HgZn₅Se₃Te₃ in P3m1, pressurized to 1 GPa; r2SCAN; volume: 26.2 Å³ per atom
WRh₂MnO₈ in P2/m; r2SCAN; calculated band gap: 0.00 eV